optB86b-vdW predicts that As<sub>8</sub>Cd<sub>4</sub>GeSn<sub>3</sub> (space group #5) (remark: doubtful: it includes the strain energy of another functional's geometry) has an energy of mixing ΔE<sub>mix</sub> (reference states: CdSnAs<sub>2</sub> and CdGeAs<sub>2</sub>, both in space group I-42d) of 3.726 meV per atom.